Calculated properties

amorphous form of InGaZnO<sub>4</sub>, O atom (bonded to 1 In and 2 Zn; 3.98 Å from the defect) at interstitial H (charge +1; as a hydroxyl; nearest metals In at 2.6 Å, In at 2.6 Å, In at 2.8 Å, Ga at 3.3 Å and In at 3.3 Å) by HSE06 on r²SCAN geometries (remark: such values missed their lab check; a learned potential made the glass) => ¹⁷O quadrupole coupling constant (C_Q) 5.22 MHz